| Formula | Space group | Functional | Result |
|---|---|---|---|
| Cs4In3AlSi2P8 | P222, orthorhombic | r²SCAN+rVV10 | elongation of the equilibrium crystal shape 1; flatness of the minimum-surface-energy crystal shape 1.58; area fraction of the dominant facet family in the Wulff shape 42 %; surface energy weighted by Wulff facet area fractions 0.54 J/m^2; E_form (5 nm NP) -0.427 eV atom⁻¹; equilibrium morphology sphericity 0.91 |
| Li2Sr2ScGaN4 | P2_1, monoclinic | DFT-HSE06 | calculated bandgap energy 3.22 eV |